DFT results

At the r²SCAN on r²SCAN+rVV10 geometries level, an O atom (bonded to S, and to Ru of the surface) of intact adsorbed MeSO3H on Ru(0001), with a quarter layer of O in hcp hollows (2×2) (coverage 0.99 per nm²) (remark: at best metastable, as a reacted form is lower) shows a Q_Bader of O (ground state) of -1.34 e, a Bader charge of O with the core hole (hole charge included) of -0.78 e and an increase in the adsorbate's Bader electron population with the core hole (an overestimate of the charge transfer) of 0.26. According to r²SCAN on r²SCAN+rVV10 geometries, a surface O atom (bonded to H and Zn, and to Ga of the adsorbate; 0.7 Å above the adsorbate-free surface's top heavy atom; one of 2 alike) beside reacted GaMe3 (split into C2H6Ga (on O) and CH3 (on Zn)) on (0001)-oriented wurtzite-phase ZnO, surface-hydroxylated to 5.6 bridging OH groups/nm² (adsorbed at an areal density of 0.92/nm²) (remark: the slab has an unscreened polarization field; other products may be lower) has a Q_Bader of O (ground state) of -1.30 e, a Bader charge of O with the core hole (hole charge included) of -1.02 e and a range (max − min) of O 1s shifts over like atoms in the initial-state approximation of 0.24 eV.